DFT results

We ran HSE06 on CsScS2 [P63/mmc] (at 0.5 GPa) and found that its CBM effective mass is 0.51 m_0.